Calculated properties

We ran RPBE on rescaled PBEsol geometries on the (9 -1 1) facet of TiN in Fm-3m (unreconstructed, vicinal to (100), most stable step-edge termination (PBEsol, mid-range chemical potentials), lowest-coordinated atom 3-fold N, excess of 0.5 N atoms per period relative to bulk plus terraces) (remark: not checked against measurements) and found that its work function φ is 3.4 eV.
We ran PBE0-D3(BJ)/SMD//B3LYP-D4 with no outer waters and a literature proton hydration energy on the dissociation of [Hg(NH$_3$)(H$_2$O)$_5$]²⁺ into [Hg(NH$_3$)(OH)(H$_2$O)$_2$]⁺, H⁺ and 2 H$_2$O in water (remark: the same calculation in ωB97M-V/SMD missed its lab check; the method's mean absolute error on like measurements is 4.1 log units) and found that its acidity constant pK_a at 25 °C is -3.9.
When dissociative electron ionisation of an isolated AsH$_2$I molecule into AsHI⁺, atomic hydrogen and 2 outgoing electrons is calculated with CCSD(T)//ωB97X-D3(BJ) (remark: not checked against measurements), the 0 K thermochemical limit for the reaction is 11.34 eV.
We ran HSE06 hybrid DFT on an O vacancy in an Mo(110)–a-SiO$_2$–Mo(110) sandwich containing 1.8 surplus O atoms per nm² (1.7 Å from the outermost atomic plane of the electrode at interface 1, coordinated by 2 Mo and 1 Si, 8.9×10¹³ cm⁻²) (remark: one site in one model; only metastable here) and found that its number of electrons transferred from the defect to the electrode (Bader) is 0.37.
We ran RPBE//r2SCAN+rVV10 on the etch step (*O)SiF3 + CHF3(g) → *OCHF2 + SiF4(g) (CHF3 breaking the last Si-O back bond; once the site has reacted with 2 HF) on α-cristobalite SiO$_2$(101) slab terminated with F at an areal density of 4.9 nm⁻² (1.63 nm² surface cell) (remark: not checked against measurements) and found that its pre-reaction adsorption energy (negative = favorable) is 0.15 eV, its E(separated products) − E(separated reactants) is -0.13 eV, its reaction energy from separated reactants to adsorbed products is 0.06 eV and its E$_{des}$ of the gaseous product is -0.19 eV.
We ran ωB97M-V//r2SCAN+rVV10 on SiBr$_4$ on fluorinated alpha-Al$_2$O$_3$(0001) with 15.3 bridge-bonded F per nm² (molecular adsorption, coverage 0.73 nm⁻²) (remark: not checked against measurements) and found that its adsorption energy, defined as E(adsorbate/surface) − E(surface) − E(free adsorbate) is -0.41 eV.
We ran rev-vdW-DF2 on an ordered monolayer of the thiol C18H38S (R-SH → RS* + H*, R = octadecyl, H* on a surface anion) on bare m-HfO$_2$(001) surface (1-molecule cell, 3.79 molecules/nm²) (remark: this kind of calculation missed its lab check; such tilts were far too large) and found that its chain tilt with respect to the substrate normal is 49 °.
When P$_{\mathrm{Al}}$ in w-AlN (charge state -2, off-center P, free-carrier scattering neglected, defect concentration 1×10²⁰ cm⁻³, directionally averaged) is calculated with r2SCAN + T-matrix and Boltzmann transport (remark: this method missed its lab check on dopants that give free carriers), the lattice thermal conductivity κ$_L$ at room temperature in the mass-only approximation for defect scattering is 339 W/m·K.
We ran B2GP-PLYP-D3(BJ)//ωB97X-D3(BJ) on the reaction C$_6$F$_{14}$(g) + e⁻ → CF$_3$CFCF$_2$CF$_2$CF$_2$CF$_3$(g) + F⁻(g) (parent molecule: perfluorohexane) (remark: not checked against measurements) and found that its 0 K thermochemical limit for the reaction is 1.43 eV.
We ran LAK on r2SCAN geometries on an O atom (bonded to 2 In and 2 Zn; 3.78 Å from the defect) at an O vacancy holding two H (charge 0; as two H on metals; the missing O was bonded to 2 In and 2 Zn; nearest metals Zn at 2.0 Å, In at 2.1 Å, In at 2.2 Å, Zn at 2.5 Å and Zn at 3.4 Å) in amorphous In-Ga-Zn-O (In:Ga:Zn = 2:1:1) (remark: such values missed their lab check; a learned potential made the glass) and found that its ¹⁷O QCC (C_Q) is -2.71 MHz.
We ran ωB97X-D3(BJ) on gaseous GeHMeCl2⁺ (doublet, cation of: dichloro(methyl)germane) and found that its ∠Cl–Ge–H is 108 °.
When an O atom (bonded to O, and to Si of the surface; one of 2 alike) of intact adsorbed O3 on bare NiSi(010), in the setting Pnma, whose b is the shortest axis (coverage 0.89 per nm²) is calculated with PBEsol ΔSCF on r2SCAN+rVV10 geometries (remark: not checked against measurements; the thin slab distorts; the surface is metastable, as it has a lower form; at best metastable, as a reacted form is lower), the O 1s core-level shift vs. O-bonded O in gaseous O$_3$ (adsorbate-free surface work function added to the binding energy) is -5.64 eV.